DFT results

Crystal	Symmetry	Method	Remark	Computed band gap E_g [eV]
Hf2GeO6	C2/c	HSE06	-	5.60
SrI2	Pnnm, #58	HSE06	-	4.83
NaDyTi2O6	Imm2, #44	HSE06	4f levels left out	3.89
BiSe2	C2/m, #12	HSE06+D3	-	1.34